Calculated properties

Within DD-PBE0 on HSE06 geometries, the Be–B complex (Be_Si–B_C) in 4H-carborundum (space group P63mc) (4H polytype, charge 0, spin 1/2, on the hexagonal site of Si and the quasi-cubic site of C, about Cs symmetry, nucleus: Si with 3 C at 1.87 to 1.90 Å and 1 B at 1.96 Å, 1.96 Å from the atom with the most spin, mean of 2 alike) (remark: this charge is never the stable one; probably depends on the cell's size; the isotropic part lacks core polarization) is found to have a Si-29 contact hyperfine constant of 1.25 MHz and a ²⁹Si anisotropic hyperfine parameter b (with A∥ = a + 2b) of -6.47 MHz.
The Li–B complex (Li_i–B_Si) in α-quartz silicon dioxide (space group P3221) (charge +1, spin 1/2, about C1 symmetry, nucleus: Si with 4 O at 1.59 to 1.67 Å, 1.67 Å from the atom with the most spin) was studied in r2SCAN on HSE06 geometries (remark: the isotropic part lacks core polarization), where its Si-29 contact hyperfine constant equals 36.0 MHz and its ²⁹Si anisotropic hyperfine parameter b (with A∥ = a + 2b) equals -0.67 MHz.
The N–Bi complex (N_i–Bi_Si) in diamond cubic elemental silicon (space group Fd-3m) (charge +1, spin 1/2, about Cs symmetry, nucleus: Si with 1 N at 1.76 Å and 3 Si at 2.33 to 2.41 Å, 3.08 Å from the atom with the most spin) was studied in HSE06 (remark: sensitive to the k-mesh; the isotropic part lacks core polarization), where its Si-29 contact hyperfine constant equals -55.4 MHz and its ²⁹Si anisotropic hyperfine parameter b (with A∥ = a + 2b) equals -3.37 MHz.
F on O's site next to P on Si's site in Si2N2O (space group Cmc21) (charge -1, spin 1/2, about C1 symmetry, nucleus: Si with 1 O at 1.62 Å, 3 N at 1.71 to 1.74 Å and 1 P at 2.49 Å, 2.49 Å from the atom with the most spin) was studied in HSE06 (remark: this charge is never the stable one; the isotropic part lacks core polarization), where its Si-29 contact hyperfine constant equals 5.30 MHz and its ²⁹Si anisotropic hyperfine parameter b (with A∥ = a + 2b) equals -6.67 MHz.
Mn in an interstitial position (Mn_i) in zinc-blende SiGe (an ordered alloy, charge 0, spin 3/2, about C3v symmetry, nucleus: Si with 4 Ge at 2.38 to 2.43 Å and 1 Mn at 2.53 Å, 2.53 Å from the atom with the most spin) was studied in DD-PBE0 on HSE06 geometries (remark: the ground state is unsure; the isotropic part lacks core polarization), where its Si-29 contact hyperfine constant equals 6.09 MHz and its ²⁹Si anisotropic hyperfine parameter b (with A∥ = a + 2b) equals 1.15 MHz.
Within DD-PBE0 on HSE06 geometries, the Ge–C complex (Ge_Si–C_Si) in β-trisilicon tetranitride (charge +1, spin 1/2, about C1 symmetry, nucleus: Si with 4 N at 1.72 to 1.74 Å, 3.34 Å from the atom with the most spin) (remark: the isotropic part lacks core polarization) is found to have a Si-29 contact hyperfine constant of 3.40 MHz and a ²⁹Si anisotropic hyperfine parameter b (with A∥ = a + 2b) of -0.61 MHz.
Within HSE06, substitutional Fe on the Hf site (Fe_Hf) in hafnium orthosilicate (HfSiO4) (space group I41/amd) (charge -2, spin 2, about D2d symmetry, nucleus: Si with 4 O at 1.60 to 1.64 Å, 2.99 Å from the atom with the most spin, mean of 2 alike) (remark: the isotropic part lacks core polarization) is found to have a Si-29 contact hyperfine constant of 0.31 MHz and a ²⁹Si anisotropic hyperfine parameter b (with A∥ = a + 2b) of -0.56 MHz.